Simulation summary

At the PBE+U level, Ba2Ca2MnF10 (C2/m) shows an E_f of -3.90 eV per atom.
At the PBEsol+U level, Ir₃O₈Ti (C2/m) (+3.6% [010] uniaxial strain) shows a density of states N(E) averaged over approximately E_F ± 0.4 eV of 0.427 states/eV per atom.
At the PBE level, CNTaZr (P3m1) (-0.5% isotropic strain within the (0001) plane) shows a perpendicular strain ε_⊥ along the (0001) normal of 0.257 %.
According to MACE-MPA-0 (machine-learned potential), Ta2NbCN2 (Pm) (remark: without LO-TO splitting) has a maximum zone-center phonon frequency (no LO-TO splitting) of 566 cm^-1.